DFT results

Q: What does AM05 give for Pd2SrGe2 (I4/mmm, tetragonal)?
A: The electronic DOS in a window of about ±0.4 eV centered on the Fermi energy is 0.540 states/eV per atom.

Task: estimate the r2SCAN+D3(BJ)-ATM result for S at the F position (site 1 of 2) in CdKFr2F6 (I4/m, tetragonal) (1 in 18) (remark: doubtful: the average over energy may be far from the value at the Fermi level itself, and can even change the other way).
Answer: electronic DOS in a window of about ±0.4 eV centered on the Fermi energy 0.582 states/eV per atom

Task: estimate the r2SCAN+D3(BJ)-ATM result for WHfO4 (I41md, tetragonal).
Answer: electronic DOS in a window of about ±0.4 eV centered on the Fermi energy 0.356 states/eV per atom

Task: estimate the r2SCAN result for Co at the Pt position in moncheite (PtTe2) (1 in 9).
Answer: electronic DOS in a window of about ±0.4 eV centered on the Fermi energy 0.306 states/eV per atom

Q: What does PBEsol give for a neutral missing Ba atom (site 1 of 2) in Sn2TaBa3O9 (P4/mmm, tetragonal) (30-atom cell)?
A: The electronic DOS in a window of about ±0.4 eV centered on the Fermi energy is 0.005 states/eV per atom.

Q: What does HSE06 give for a neutral Ag antisite on the Mg site in Ag2Au5Mg (C2/m, monoclinic) (32-atom cell)?
A: The electronic DOS in a window of about ±0.4 eV centered on the Fermi energy is 0.244 states/eV per atom.

Task: estimate the r2SCAN+SOC result for Sb at the Ge position (4-fold site) in PtCa2Ge2 (C2/m, monoclinic) (1 in 12).
Answer: electronic DOS in a window of about ±0.4 eV centered on the Fermi energy 0.375 states/eV per atom

Task: estimate the r2SCAN result for Al4Ga2PtLa (P4/mmm, tetragonal).
Answer: electronic DOS in a window of about ±0.4 eV centered on the Fermi energy 0.202 states/eV per atom

Q: What does HSE06 give for a neutral missing N atom (next to 3 Ti and 3 Zr) in RuTiZr2N4 (P21/m, monoclinic) (32-atom cell)?
A: The electronic DOS in a window of about ±0.4 eV centered on the Fermi energy is 0.213 states/eV per atom.

Q: What does r2SCAN give for ZrSi2 (Cmcm, orthorhombic)?
A: The electronic DOS in a window of about ±0.4 eV centered on the Fermi energy is 0.255 states/eV per atom.

Q: What does r2SCAN give for Ti substituting for Mn in CrMn2Si (Fm-3m) (1 in 16)?
A: The electronic DOS in a window of about ±0.4 eV centered on the Fermi energy is 0.670 states/eV per atom.

Q: What does SG4 give for Bi at the Ga position in NaCl-type GaTe (1 in 27) (remark: doubtful)?
A: The electronic DOS in a window of about ±0.4 eV centered on the Fermi energy is 0.477 states/eV per atom.